DFT results

r2SCAN meta-GGA predicts that the (10-11) surface of BaGa3 (P63/mmc) (3.6 Å film) has a mean nearest-neighbour distance of 2.770 Å, a film thickness measured between the outermost atomic centers of 2.526 Å and a shortest interatomic distance d_min of 2.436 Å.
r2SCAN meta-GGA gives the (110) surface of LaYPt2 (Amm2) (10.2 Å film) a mean nearest-neighbour distance of 2.880 Å, a film thickness measured between the outermost atomic centers of 8.842 Å and a shortest interatomic distance d_min of 2.797 Å.
DFT (PBEsol) predicts that the (10-10) surface of TiMnGaC (P63mc) (10.2 Å film) has a mean nearest-neighbour distance of 2.090 Å, a film thickness measured between the outermost atomic centers of 9.662 Å and a shortest interatomic distance d_min of 1.848 Å.
r2SCAN meta-GGA predicts that the (001) face of Br1 O4 Tl1 (Pnma, orthorhombic) (thickness t = 3.8 Å) has a mean nearest-neighbour distance of 1.839 Å, a film thickness measured between the outermost atomic centers of 2.776 Å and a shortest interatomic distance d_min of 1.623 Å.